Calculated properties

LDA run on Al/Ta co-substituted Pca2₁ ZrO2 (Al on 6.25% of cation sites, Ta on 6.25% of cation sites), clamped to the polar phase's (001) plane at +2% biaxial strain, in its own lowest orientation, one quasi-random Zr28Al2Ta2O64 cell (remark: not checked against measurements) finished: short lattice constant of the pseudocubic cell = 4.916 Å, intermediate-length cell edge in the pseudocubic setting = 5.076 Å, max(a_pc, b_pc, c_pc) = 5.312 Å
PBEsol run on t-phase ZrO2 (space group P42/nmc) with 6.25 cation% Sn, clamped to the polar phase's (001) plane at -2% biaxial strain, in its own lowest orientation, one quasi-random Zr30Sn2O64 cell (remark: not checked against measurements) finished: short lattice constant of the pseudocubic cell = 4.947 Å, intermediate-length cell edge in the pseudocubic setting = 5.158 Å, max(a_pc, b_pc, c_pc) = 5.213 Å
r2SCAN run on antipolar Pbca phase of HfO2 with 6.25% Sn substitution on the cation sublattice, clamped to the polar phase's (111) plane at 0% biaxial strain, in its own lowest orientation, one quasi-random Hf30Sn2O64 cell (remark: not checked against measurements) finished: short lattice constant of the pseudocubic cell = 5.014 Å, intermediate-length cell edge in the pseudocubic setting = 5.064 Å, max(a_pc, b_pc, c_pc) = 5.237 Å
r2SCAN run on Y/Nb co-substituted Pca2₁ HfO2 (Y on 6.25% of cation sites, Nb on 6.25% of cation sites), clamped to the polar phase's (001) plane at -2% biaxial strain, in its own lowest orientation, one quasi-random Hf28Y2Nb2O64 cell (remark: not checked against measurements) finished: short lattice constant of the pseudocubic cell = 4.942 Å, intermediate-length cell edge in the pseudocubic setting = 5.152 Å, max(a_pc, b_pc, c_pc) = 5.274 Å